Simulation summary

wurtzite ZnO in P63mc, platinum substitutional on zinc, spin-1/2 center with charge -1, near-Cs symmetry
functional: PBEsol on HSE06 geometries
combined contribution of all oxygen atoms to the net spin magnetisation: 0.40 electrons
combined contribution of all platinum atoms to the net spin magnetisation: 0.48 electrons
combined contribution of all zinc atoms to the net spin magnetisation: 0.13 electrons

baddeleyite (ZrO2), titanium–yttrium defect pair (Ti_{Zr}–Y_{Zr}), q = 0, S = 1/2, approximately C1 symmetry
functional: PBEsol on HSE06 geometries
remark: a lower, rearranged state exists
combined contribution of all oxygen atoms to the net spin magnetisation: 1.03 electrons
combined contribution of all titanium atoms to the net spin magnetisation: -0.01 electrons
combined contribution of all yttrium atoms to the net spin magnetisation: 0.01 electrons
combined contribution of all zirconium atoms to the net spin magnetisation: -0.02 electrons